Simulation summary

Task: estimate the PBEsol on HSE06 geometries result for Tiᵢ in 4H-SiC (4H polytype, charge +2, spin 1, about C3v symmetry, nucleus: C with 4 Si at 1.88 to 1.89 Å, 4.81 Å from the atom with the most spin, mean of 6 alike).
Answer: isotropic ¹³C hyperfine coupling a 3.53 MHz, axial ¹³C hyperfine coupling b (A∥ = a + 2b) 0.29 MHz and net spin on the atom (in its Voronoi cell) 0.007 electrons

Task: estimate the HSE result for the As_C–V_C complex in diamond (C) (charge 0, spin 1/2, about C2h symmetry, nucleus: C with 4 C at 1.52 to 1.56 Å, 1.52 Å from the atom with the most spin, mean of 4 alike).
Answer: isotropic ¹³C hyperfine coupling a -6.16 MHz, axial ¹³C hyperfine coupling b (A∥ = a + 2b) 1.89 MHz, net spin on the atom (in its Voronoi cell) 0.008 electrons, net s spin on the atom (in its PAW sphere) -0.001 electrons and net p spin on the atom (in its PAW sphere) 0.005 electrons